## KLi2As (space group Pmmn, #59)
HSE06 results
calculated least direct gap: 1.37 eV
calculated band gap with spin-orbit coupling: 1.36 eV

## KU(BO3)2 (space group R-3, #148)
HSE06 results
calculated least direct gap: 3.85 eV

## Bi2Te3 (space group R-3c)
HSE06 results
calculated least direct gap: 1.08 eV
calculated band gap with spin-orbit coupling: 0.32 eV
calculated least direct gap with spin-orbit coupling: 0.38 eV
lab value: Bi2Te3 (R-3m): smallest direct gap = 0.18 eV; Bi2Te3 (Sb2Te3 type): band gap = 0.13 eV (single crystal, 290 K, indirect, nearly intrinsic crystal, optical transmission)

## SnGe2Se3 (space group P2_1/m, #11)
HSE06 results
calculated least direct gap: 1.11 eV
calculated band gap with spin-orbit coupling: 0.78 eV
calculated least direct gap with spin-orbit coupling: 1.08 eV

## C22H12N2O2S (space group P-1, #2)
r2SCAN+rVV10 results
calculated least direct gap: 1.08 eV

## Rb6RuF12 (space group R-3, #148)
HSE06 results
calculated least direct gap: 0.12 eV

## NaTlAc2Te4 (space group P2/m)
HSE06 results
calculated least direct gap: 2.15 eV
calculated band gap with spin-orbit coupling: 1.66 eV
calculated least direct gap with spin-orbit coupling: 2.04 eV

## K3CdNi2F9 (space group P-3m1, #164)
r2SCAN+U results
calculated least direct gap: 5.04 eV

## alluaudite NaFe3(PO4)3
r2SCAN+U results
calculated least direct gap: 0.62 eV

## Ra2Cd(PO4)(P2O7) (space group Imm2, #44)
r²SCAN results
calculated least direct gap: 0.53 eV
calculated band gap with spin-orbit coupling: 0.51 eV

## NaTlIn2Cl4 (space group P2/m, #10)
HSE06 results
calculated least direct gap: 1.95 eV
calculated band gap with spin-orbit coupling: 1.82 eV
calculated least direct gap with spin-orbit coupling: 1.88 eV

## CaAgMgF6 (space group P42nm)
HSE06 results
calculated least direct gap: 2.57 eV

## NaCa2TcN4 (space group Pmn21)
HSE06 results
calculated least direct gap: 3.29 eV
calculated band gap with spin-orbit coupling: 3.18 eV

## La2CoTi3O10 (space group I-4m2, #119)
HSE06 results
calculated least direct gap: 3.22 eV

## barium metavanadate (space group P-31m, #162)
HSE06 results
calculated least direct gap: 3.12 eV
calculated band gap with spin-orbit coupling: 2.84 eV

## Y2CoAlO6 (space group P21/c)
HSE06 results
calculated least direct gap: 4.22 eV
calculated band gap with spin-orbit coupling: 4.20 eV

## barium thiosilicate (space group Ama2, #40)
HSE06 results
calculated least direct gap: 4.30 eV
calculated band gap with spin-orbit coupling: 4.09 eV

## CdSn2O2BrCl (space group Cm, #8)
HSE06 results
calculated least direct gap: 2.98 eV
calculated band gap with spin-orbit coupling: 2.82 eV
calculated least direct gap with spin-orbit coupling: 2.96 eV

## C16H13Br2ClN2O3 (space group P2_1, #4)
HSE06 results
calculated least direct gap: 4.40 eV
calculated band gap with spin-orbit coupling: 4.39 eV

## Nd6WO12 (space group R-3, #148)
r²SCAN results
remark: 4f levels left out
calculated least direct gap: 3.41 eV
calculated band gap with spin-orbit coupling: 3.25 eV
calculated least direct gap with spin-orbit coupling: 3.29 eV

## Sr4PtO6 (space group R-3c, #167)
HSE06 results
calculated least direct gap: 3.96 eV
calculated band gap with spin-orbit coupling: 3.93 eV
calculated least direct gap with spin-orbit coupling: 3.93 eV

## MgCr2O(PO4)2 (space group Pnma, #62)
HSE06 results
calculated least direct gap: 3.98 eV

## ErBiW2O9 (space group Pnma, #62)
HSE06 results
remark: 4f levels left out
calculated least direct gap: 4.36 eV
calculated band gap with spin-orbit coupling: 4.14 eV
calculated least direct gap with spin-orbit coupling: 4.27 eV

## La4CoCl5 (space group C2/m, #12)
r2SCAN+rVV10 results
calculated least direct gap: 0.41 eV